We ran CCSD(T)//ωB97X-D3(BJ) on gaseous Ni(NH3) (name: amminenickel) (remark: not checked against measurements; a ground state's spin is unsure; not a one-electron transition, so may not be a spectrum's first strong band) and found that its vertical ionization energy is 5.77 eV and its vertical electron affinity EA_v is 0.49 eV.